With optB88-vdW//rev-vdW-DF2, we obtain for cyclo[CH2CH2CHCHCH] adsorbed on Si-terminated TaSi2(10-12) (remark: the same calculation in rev-vdW-DF2 missed its lab check) a formation energy (reference species: CH4(g), H2(g)) of 4.17 eV. Calculations on atomic H adsorbed on Mo(110) precovered with 2.3 PhEt per nm² (1.75 nm² cell, PhEt: ethylbenzene) with optB88-vdW//rev-vdW-DF2 (remark: the same calculation in rev-vdW-DF2 missed its lab check on clean surfaces) yield a formation energy w.r.t. H2 gas of -0.64 eV. Calculations on fluorine substituting for oxygen in amorphous gallium zinc oxide with Ga:Zn = 2:1 (at an O site originally bonded to Ga at 1.83 Å, Ga at 1.94 Å, Zn at 2.09 Å, Fermi level at the conduction band minimum, against ½F2 and ½O2) with DFT (r2SCAN) (remark: a learned potential made the glass; not checked against measurements; one site in one model) yield an energy required to form the defect in charge state +1 of -0.61 eV and an energy required to form the defect in charge state -1 of 0.86 eV. Calculations on CH2C adsorbed on Mo/N-terminated β-Mo2N(001) with optB88-vdW//rev-vdW-DF2 (remark: the same calculation in rev-vdW-DF2 missed its lab check) yield a formation energy (reference species: CH4(g), H2(g)) of 1.26 eV. With DD-PBE0, we obtain for chlorine substituting for oxygen in amorphous indium zinc oxide with In:Zn = 1:1 (at an O site originally bonded to In at 2.08 Å, In at 2.12 Å, In at 2.15 Å, Fermi level at the conduction band minimum, against ½Cl2 and ½O2) (remark: a learned potential made the glass; not checked against measurements; one site in one model; may include the glass's own relaxation) an energy required to form the defect in charge state -1 of 2.13 eV. With optB88-vdW//rev-vdW-DF2, we obtain for CH3C(CH3)N adsorbed on Al/Ni-terminated NiAl(110) (remark: the same calculation in rev-vdW-DF2 missed its lab check) a formation energy relative to CH4(g), NH3(g) and H2(g) of 1.94 eV. With rev-vdW-DF2, we obtain for CHC adsorbed on Ni/Si-terminated NiSi(111) (remark: this method missed its lab check) a formation energy (reference species: CH4(g), H2(g)) of 3.00 eV. Calculations on atomic H adsorbed on Si-terminated hexagonal MoSi2(10-11) with RPBE//rev-vdW-DF2 (remark: the same calculation in rev-vdW-DF2 missed its lab check) yield a formation energy w.r.t. H2 gas of -0.31 eV.